Calculated properties

Calculations on rutile GeO2 (P42/mnm) (+2% biaxial strain in the (110) plane) with HSE06 yield a calculated E_gap of 3.14 eV. As measured, unstrained GeO2 (rutile, P42/mnm) has a band gap of 4.68 eV.

With DD-r2SCANH, we obtain for Cd3S2Te (Imm2) a calculated E_gap of 1.59 eV.

Calculations on Ge9C5 (R3m) with r²SCAN yield a calculated E_gap of 0.00 eV.

Calculations on HP-Bi2O3 (P31c) (-0.8% biaxial strain in the (0001) plane) with HSE06 yield a calculated E_gap of 2.72 eV. Experimentally, unstrained Bi2O3 (α) has a band gap of 2.85 eV (indirect).

Calculations on the lutetium yttrium oxide LuYO4 (Cm) with PBEsol yield a calculated E_gap of 3.73 eV.

Calculations on InBPSb (R3m) (-1.5% uniaxial strain along [0001]) with LDA yield a calculated E_gap of 0.49 eV.

With MN12-SX, we obtain for ReO3-type WO3 a calculated E_gap of 1.99 eV. Experiment gives WO3 (P21/c) a band gap of 2.8 eV (approximate).

With HSE06, we obtain for AuAg4In intermetallic (P3m1) a calculated E_gap of 0.00 eV.

With HSE06, we obtain for the cesium tin cadmium telluride Cs2SnCd2Te4 (C2/m) (on the lattice of Rb2SnCd2Te4) a calculated E_gap of 1.38 eV.

Calculations on γ-Si3N4 (+2.4% uniaxial strain along [001], other dimensions held) with M06 yield a calculated E_gap of 5.51 eV. Measurements on unstrained Si3N4 (γ, spinel, Fd-3m) find a band gap of 5.05 eV.

With N12-SX, we obtain for the potassium tin hydride KSnH (Ama2) (-1% biaxial strain in the (001) plane) a calculated E_gap of 0.94 eV.

Calculations on the indium gallium aluminum phosphide In2Ga2AlP5 (Imm2) with M05-2X yield a calculated E_gap of 4.06 eV.